Computed values

With G0W0@ωB97X-D3(BJ)//ωB97X-D3(BJ), we obtain for gaseous SFCl (name: chlorofluorosulfur) (remark: not checked against measurements) a binding energy of occupied level 8 (counted from the highest, with levels of like energy grouped) of 22.7 eV, a binding energy of occupied level 9 (counted from the highest, with levels of like energy grouped) of 27.5 eV and a binding energy of occupied level 10 (counted from the highest, with levels of like energy grouped) of 38.3 eV.
Calculations on gaseous Sr(C5Me5)2 (name: bis(pentamethylcyclopentadienyl)strontium) with G0W0@ωB97X-D3(BJ)//ωB97X-D3(BJ) (remark: not checked against measurements) yield a binding energy of occupied level 8 (counted from the highest, with levels of like energy grouped) of 13.6 eV, a binding energy of occupied level 9 (counted from the highest, with levels of like energy grouped) of 13.8 eV, a binding energy of occupied level 10 (counted from the highest, with levels of like energy grouped) of 14.2 eV, a binding energy of occupied level 11 (counted from the highest, with levels of like energy grouped) of 14.4 eV, a binding energy of occupied level 12 (counted from the highest, with levels of like energy grouped) of 14.4 eV and a binding energy of occupied level 13 (counted from the highest, with levels of like energy grouped) of 14.8 eV.
With G0W0@ωB97X-D3(BJ)//ωB97X-D3(BJ), we obtain for gaseous GaCl3(NH3) (name: amminetrichlorogallium) (remark: not checked against measurements) a binding energy of occupied level 8 (counted from the highest, with levels of like energy grouped) of 24.2 eV, a binding energy of occupied level 9 (counted from the highest, with levels of like energy grouped) of 24.8 eV, a binding energy of occupied level 10 (counted from the highest, with levels of like energy grouped) of 27.3 eV, a binding energy of occupied level 11 (counted from the highest, with levels of like energy grouped) of 27.3 eV and a binding energy of occupied level 12 (counted from the highest, with levels of like energy grouped) of 30.6 eV.
With G0W0@ωB97X-D3(BJ)//ωB97X-D3(BJ), we obtain for gaseous Ga(iPr)3 (name: triisopropylgallium) (remark: not checked against measurements) a binding energy of occupied level 8 (counted from the highest, with levels of like energy grouped) of 15.5 eV, a binding energy of occupied level 9 (counted from the highest, with levels of like energy grouped) of 18.8 eV, a binding energy of occupied level 10 (counted from the highest, with levels of like energy grouped) of 22.1 eV, a binding energy of occupied level 11 (counted from the highest, with levels of like energy grouped) of 24.4 eV, a binding energy of occupied level 12 (counted from the highest, with levels of like energy grouped) of 24.9 eV and a binding energy of occupied level 13 (counted from the highest, with levels of like energy grouped) of 25.0 eV.
With G0W0@ωB97X-D3(BJ)//ωB97X-D3(BJ), we obtain for gaseous SiMe3I (name: iodotrimethylsilane) (remark: not checked against measurements) a binding energy of occupied level 8 (counted from the highest, with levels of like energy grouped) of 20.7 eV, a binding energy of occupied level 9 (counted from the highest, with levels of like energy grouped) of 22.4 eV and a binding energy of occupied level 10 (counted from the highest, with levels of like energy grouped) of 23.3 eV.
With G0W0@ωB97X-D3(BJ)//ωB97X-D3(BJ), we obtain for gaseous GaMe3(py) (name: trimethyl(pyridine)gallium) (remark: not checked against measurements) a binding energy of occupied level 8 (counted from the highest, with levels of like energy grouped) of 13.9 eV, a binding energy of occupied level 9 (counted from the highest, with levels of like energy grouped) of 14.6 eV, a binding energy of occupied level 10 (counted from the highest, with levels of like energy grouped) of 15.3 eV, a binding energy of occupied level 11 (counted from the highest, with levels of like energy grouped) of 15.7 eV, a binding energy of occupied level 12 (counted from the highest, with levels of like energy grouped) of 16.9 eV and a binding energy of occupied level 13 (counted from the highest, with levels of like energy grouped) of 17.0 eV.
Calculations on gaseous SnFCl3 (name: trichlorofluorotin) with G0W0@ωB97X-D3(BJ)//ωB97X-D3(BJ) (remark: not checked against measurements) yield a binding energy of occupied level 8 (counted from the highest, with levels of like energy grouped) of 26.5 eV and a binding energy of occupied level 9 (counted from the highest, with levels of like energy grouped) of 36.2 eV.
Calculations on gaseous BiBr3 (name: bismuth tribromide) with G0W0@ωB97X-D3(BJ)//ωB97X-D3(BJ) (remark: not checked against measurements) yield a binding energy of occupied level 8 (counted from the highest, with levels of like energy grouped) of 24.8 eV.